| compound | space group | case | method | result |
|---|---|---|---|---|
| ScGe₂NbO₈ | I4̄ | antimony-on-germanium substitution (site 1 of 2), 1 of 4 replaced | DFT-PBEsol | computed width of the largest electronic gap close to E_F 1.729 eV; computed occupied-unoccupied gap 0.000 eV |
| In₂SeS | R3m | - | PET-OMat-S+D3(BJ) (machine-learned potential) | frequency of the lowest Γ-point optical mode (negative values denote imaginary frequencies) 38.21 cm-1 |
| TiSi3C4 | P3m1 | - | DFT-r2SCAN | formation energy per atom -0.28 eV atom⁻¹ |
| ThPb | - | film with its surfaces parallel to the (112̄0) planes, ~9 Å thick | DFT-PBEsol | WF 3.31 eV |